First-principles data

At the DFT-HSE06 level, AgCuSc2O4 (R-3m, No. 166) shows a theoretical minimum direct energy gap of 3.50 eV and a theoretical E_gap with SO coupling of 3.10 eV.
According to DFT-HSE06, Rb13K4CuC18O18N18 (C2, No. 5) has a theoretical minimum direct energy gap of 4.90 eV and a theoretical E_gap with SO coupling of 4.86 eV.
According to DFT-r2SCAN, Fe6Rh7Ga (R-3, No. 148) has a total magnetic moment per atom of 1.90 μB per atom.
At the DFT-PBEsol level, Ta6PdBi (Cmcm, No. 63) shows a total magnetic moment per atom of 0.00 μB per atom.
At the DFT-r2SCAN level, CrGa4 (Im-3m, No. 229) shows a total magnetic moment per atom of 0.00 μB per atom.
According to the study of a defect (r2SCAN, against HSE06's band edges), a Na-for-Sr substitution in SrHgS2 (Pnnm, No. 58) has a ΔEf of the defect at midgap under optimal growth conditions for its formation of 0.16 eV.
According to DFT-r2SCAN, Y4Rh3Pt9 (I4/mmm) has a theoretical density of 14.85 g/cm³, a formation energy with respect to competing phases of 25 meV per atom, a cohesive energy (E_coh) of 6.17 eV atom⁻¹ and an electronic density of states at the Fermi level N(EF) of 0.88 per eV per atom.
At the DFT-r2SCAN level, RbMgVO4 (Pnma, No. 62) shows an E_form of -2.66 eV atom⁻¹.
At the DFT-HSE06 level, Gd7Cu16ZnO32 (P1, No. 1) (remark: the magnetic order is undecided) shows a maximum magnetic moment on an individual atom of 6.91 μ_B, a Js of 1.06 T and a ferromagnetic stabilization energy relative to the lowest competing magnetic order of 0.0 meV per magnetic atom.
According to r2SCAN+D4, Sc6TaTe7I7 (P-3, No. 147) has a V/N of 33.4 Å³/atom.
At the DFT-HSE06 level, Na5InO4 (Pmmn, No. 59) shows a V/N of 15.3 Å³/atom.
According to r2SCAN+rVV10, ZnAlSbTe (Pca21, No. 29) has a V/N of 28.6 Å³/atom.
According to r2SCANh, Mg2Ni2Ta2O9 (P-3c1, No. 165) has a V/N of 10.6 Å³/atom.
At the DFT-HSE06 level, ZnSiP2 (Pna21, No. 33) shows a theoretical electronic band gap of 2.21 eV. Measurements on ZnSiP2 (chalcopyrite, I-42d) find a band gap of 2.1 eV.
According to DFT-r2SCAN, Ni7Ir3 (C2/m) has a total magnetic moment per atom of 0.81 μB per atom.
According to r2SCAN+rVV10, LiCu4Mg10In5Te20 (I-4, No. 82) has a total magnetic moment per atom of 0.00 μB per atom.
According to r2SCAN+rVV10, an interstitial Ag atom in MgIn2Te4 (I-4, No. 82) (remark: may include the filling of a band) has a binding energy of an extra silver atom to the host lattice of -1.14 eV.
According to DFT-HSE06, Sr3Al2N4 (Pnna) has a theoretical electronic band gap of 3.02 eV.
At the DFT-r2SCAN level, KCuSe2 (P4/mbm, No. 127) shows a shear elastic modulus of 13 GPa and a Young's modulus E of 34 GPa.
At the DFT-r2SCAN level, Li2La2Ge3 (Cmcm, No. 63) shows a theoretical density of 5.56 g/cm³, a formation energy with respect to competing phases of -10 meV per atom, a cohesive energy (E_coh) of 4.05 eV atom⁻¹ and an electronic density of states at the Fermi level N(EF) of 0.16 per eV per atom.
At the DFT-r2SCAN level, Zr3Sn (Cmcm, No. 63) (spin-unpolarized) shows a theoretical density of 7.16 g/cm³, a cohesive energy (E_coh) of 5.45 eV atom⁻¹ and an electronic density of states at the Fermi level N(EF) of 0.884 per eV per atom.
According to DFT-r2SCAN, TaMo7Ge4Si12 (I4/mmm) has an E_form of -0.34 eV atom⁻¹.
At the r2SCAN+rVV10 level, Li7Be4Mo9Si14N36 (Cm, No. 8) shows an E_form of -1.18 eV atom⁻¹.
According to the study of a defect (r2SCAN, against HSE06's band edges), Li on Be's site in AgBe2InSe4 (I-4) has a ΔEf of the defect at midgap under optimal growth conditions for its formation of 0.15 eV.